Calculations on CaCu₃Zn₂ in Cmmm (wavelength: 800, thickness: 10) with PBEsol, for the best-conducting or the mean polarisation yield a lowest plasmon energy for the most conductive or the average polarisation of 11.81 eV.
Calculations on NaB₂P₂ in P3̄m1 with r2SCAN meta-GGA yield a magnetization M of 0.00 μB/atom.
With r2SCAN meta-GGA, we obtain for Na9NS3 in Pm-3m a formation enthalpy of -0.81 eV atom⁻¹.
Calculations on Heusler ScPd2In in Fm-3m (wavelength: 633, thickness: 10) with DFT (PBEsol) yield a CIELAB chroma of 1, a planar-surface αs of 41 %, a VLT of a 10 nm film of 47 % and a spectral bandwidth of optical hyperbolicity of 0.00 eV.